Computed values

Calculations on an extra N atom in amorphous Ti35Si22N43 (in one cell, at the most stable site, with nearby atoms Si 1.75, Si 1.76, Si 1.77, Ti 2.26 Å away) with DFT-r2SCAN (remark: a most stable site has a host atom moved to another place, and a lower one may have been missed; a learned potential made the glass) yield an AIM charge of N of -2.32 e, a rough estimate of the partial volume of nitrogen of 5.2 Å3, a change in total magnetic moment of the supercell when N is added of -2.04 Bohr magnetons and a maximum host-atom displacement d_max (found for nitrogen) of 2.17 Å. Calculations on a dangling bond of Si3≡Si• type near the Si(001)/SiO2 interface (model 3) (0.8 Å into the Si from interface 2, total charge 0, reaction: Si• + HF → Si-F + H) with RPBE (remark: one path at one site in one model; the released atom ends up bonded, not free; the products have a lower arrangement; not checked against measurements) yield an energy of the final state with respect to the neutral dangling bond plus free HF of 0.13 eV. Calculations on an ordered monolayer of the carboxylic acid C13H23F3O2 (R-COOH → RCOO* + ½ H2, R = 12,12,12-trifluorododecyl) on bare (111)-oriented rhodium surface (4.6 molecules per square nanometre, with 2 in the computational cell) with BEEF-vdW on rev-vdW-DF2 geometries (remark: not checked against measurements) yield an energy change per molecule on reaction of the gas with the uncoated surface (negative if energy is released) of -1.40 eV and a substrate work function before coating of 5.36 eV. With optB88-vdW on rev-vdW-DF2 geometries, we obtain for an ordered monolayer of the thiol C6H6S (R-SH → RS* + ½ H2, R = phenyl) on bare Pd(111) (remark: this kind of calculation missed its lab check; r2SCAN+rVV10's magnetism here may be an artefact) a SAM packing density with the lowest energy per adsorbate (3.81 vs 4.36 vs 5.09) of 3.81 molecules/nm².